Within DFT-HSE06, the Va_N–Ti_Si center in beta-trisilicon tetranitride in P6₃/m, no. 176 (charge 0, spin 1/2, on the N site with 3 Si at a mean 1.73 Å, about Cs symmetry, nucleus: N with 2 Si at 1.71 Å and 1 Ti at 2.00 Å, 2.0 Å from the atom with the most spin) is found to have an a_iso(¹⁴N) of -0.91 MHz, a ¹⁴N dipolar HFCC A_dip (A∥ = A_iso + 2A_dip) of 2.65 MHz, a ¹⁴N nuclear quadrupole coupling constant of -1.74 MHz, a quadrupole asymmetry parameter of 0.60, a net spin within the atom's Voronoi cell of 0.053 electrons and an atomic p spin population ρ_p (PAW sphere) of 0.027 electrons.
gaseous WO(OMe)⁻ (triplet, anion of: methoxooxotungsten) was studied in PBE0-D3(BJ)//ωB97X-D3(BJ) (remark: the singlet is spin-contaminated, so the true gap is probably about twice this; a ground state's spin is unsure), where its singlet energy relative to the triplet (without ZPE) equals 0.26 eV.
An O atom (bonded to 1 Ga and 2 Zn; 3.42 Å from the defect) at interstitial H (charge +1; as a hydroxyl; nearest metals Zn at 2.5 Å, Zn at 2.7 Å, Zn at 2.8 Å, Ga at 2.8 Å and Ga at 3.1 Å) in amorphous Ga-Zn oxide (Ga:Zn = 1:2) was studied in DFT-r2SCAN (remark: not checked against measurements; a learned potential made the glass; includes a lasting rearrangement of the glass; without the cell's charged background, about 0.2 eV higher per unit of positive charge; with the core hole its sign may differ), where its initial-state O 1s core-level shift (CLS) from the mean O binding energy in the defect-free film equals -0.26 eV and its initial-state oxygen 1s core-electron binding energy minus that of the same atom without the defect equals 0.01 eV.
Within PBEsol ΔSCF on r2SCAN geometries, the Hᵢ–Hᵢ center in 2H-tungsten(IV) selenide (2H polytype, at the measured lattice, charge 0, atom: Se with 3 W at 2.50 to 2.52 Å, 2.2 Å from the defect) (remark: such values missed their lab check, which had only other elements) is found to have a Se 3d binding energy shift with respect to the pristine bulk of 0.05 eV.
The etch step (*Si)SiH3 + *Si-H → *Si-*Si + SiH4(g), where the two that stay were already bonded before the step (SiH4 leaving, with a neighbour's H; once the site has reacted with 2 H2) on Si(100)-(2×1) passivated with one H per dimer atom (two per dimer) (1.18 nm² surface cell) was studied in HSE06-D3(BJ)//r2SCAN+rVV10 with a ωB97M-V cluster correction (remark: not checked against measurements), where its reaction energy excluding product desorption equals 1.71 eV.
an isolated pair of neutral C and Cl atoms (lowest electronic state found, relative to the separate atoms) was studied in scalar-relativistic CCSD(T) (remark: not checked against measurements), where its interaction energy at a separation of 0.35 Å equals 734.7 eV, its interaction energy at a separation of 0.4 Å equals 523.9 eV, its interaction energy at a separation of 0.45 Å equals 385.6 eV, its interaction energy at a separation of 0.5 Å equals 292.5 eV, its interaction energy at a separation of 0.6 Å equals 181.2 eV and its interaction energy at a separation of 0.7 Å equals 115.0 eV.
the reaction Rh(cod)(Cp)* → Rh(cod)* + (Cp)* on Rh(111) precovered with 3.8 NH per nm² (1.57 nm² cell, cod: 1,5-cyclooctadiene) was studied in harmonic transition-state theory on rev-vdW-DF2 (remark: this method missed its lab check on clean surfaces' barriers; any barrier to entering the layer is left out; only an estimate, as no saddle converged; may be too fast, as any rise to the separated fragments isn't counted), where its log10 of the reactive sticking coefficient at 300 °C, neglecting site blocking by the layer equals -3.4.
Within LAK ΔSCF on r2SCAN geometries, an O atom (neighbours Ga at 1.81 Å (which has 4 O), In at 2.06 Å (6 O), In at 2.30 Å (6 O); 2.9 Å from the defect) at an O vacancy (charge 0; the missing O was bonded to 1 In and 2 Ga; nearest metals Ga at 1.6 Å, In at 2.2 Å, Ga at 3.1 Å, Ga at 3.7 Å and In at 3.8 Å) in a-In-Ga-O (cation ratio In:Ga = 1:1) (remark: not checked against measurements; a learned potential made the glass) is found to have a ΔE_B(O 1s) with respect to the pristine-film O average of 0.09 eV.
Within RPBE on rescaled PBEsol geometries, the H adatom on the (111) surface of platinum in Fm3̄m, no. 225 (stepped (332) slab, no reconstruction, step type: B (close-packed, triangular microfacet), terrace width: 12.8 Å, coverage: 1 H per 8.3 Å of step, site: step, bonded neighbors: 2 edge Pt) (remark: not checked against measurements; a single point with large forces left, so relaxing it would change the energy) is found to have an energy relative to the most stable terrace site of 0.01 eV.
the reaction Co(Cp)* + O* → Co* + cyclo[CH(O)CHCHCHCH]* on Co(0001) was studied in r2SCAN+rVV10//rev-vdW-DF2 (remark: the same calculation in rev-vdW-DF2 missed its lab check; the saddle is only one stage's, and another may be higher; a lower path, on which other bonds change too, may exist; DFT didn't follow the whole path), where its activation barrier with respect to the separately adsorbed reactants equals 2.37 eV.
Within r2SCAN on r2SCAN+rVV10 geometries, a surface O atom (bonded to 4 Al; 2.1 Å below the surface's top heavy atom; one of 10 alike) of clean α-Al₂O₃(11̄02) slab is found to have an O Bader charge (ground state) of -1.68 e and a Bader charge of O with the core hole (hole charge included) of -0.97 e.
the reaction dmap* → CH3N(CH3)CH2C(CH3)O* + H* on Ni-terminated δ-Ni2Si(100) (axes b < a < c) (dmap: 1-dimethylamino-2-propoxide) was studied in optB88-vdW//rev-vdW-DF2 (remark: not checked against measurements), where its reaction energy for separately adsorbed reactants and products equals 0.61 eV.
Within DD-PBE0 on HSE06 geometries, N on C's site next to a vacancy of Si in 4H-SiC in P63mc (4H polytype, charge 0, spin 3/2, on the hexagonal site of C and the quasi-cubic site of Si, about Cs symmetry, nucleus: Si with 4 C at 1.85 to 1.89 Å, 1.85 Å from the atom with the most spin, mean of 4 alike) (remark: a state with opposed spins is lower; not HSE06's ground state) is found to have a net spin within the atom's Voronoi cell of 0.013 electrons.
Within optB88-vdW//rev-vdW-DF2, the reaction MoBr* → Mo* + Br* on Si-terminated tetragonal MoSi2(112) (remark: this method puts whole depositions too far uphill) is found to have a reaction energy for separately adsorbed reactants and products of 0.69 eV.
An In atom (bonded to 5 O at 2.05 to 2.28 Å) in amorphous mixed oxide of indium, gallium and zinc in the atomic proportions 1:3:2 (defect-free, melt-quenched sample 1) was studied in HSE06 on r2SCAN geometries (remark: such values missed their lab check, which had only other elements; a learned potential made the glass), where its ¹¹⁵In NMR quadrupolar coupling parameter C_Q equals -180 MHz.
The reaction [C6H6N]* + Ru(PhEt)(Et-chd) → [C6H6N]Ru(PhEt)* + Et-chd (Ru(PhEt)(Et-chd) = (1-ethyl-1,4-cyclohexadiene)(ethylbenzene)ruthenium) at a full inhibitor layer of aniline (bound by aniline → C6H6N* + ½ H2; 1.9 per nm²) on bare (0001) face of ruthenium (1.57 nm² supercell) was studied in optB88-vdW//r2SCAN+rVV10 (remark: not checked against measurements; from a constrained structure, not a true saddle; the true top may be higher), where its transition-state energy relative to the separated reactants equals 0.32 eV and its activation energy from the adsorbed state equals 1.57 eV.